HfInS4Cl (space group Pmmn) by r2SCAN+rVV10 -> VB1–VB2 splitting at the VBM 0.27 eV, minimum energy separation to the next conduction band for states near the CBM 0.36 eV, minimum splitting between the top two valence bands near the VBM 0.08 eV, avg. intralayer electron eff. mass 0.43 m_0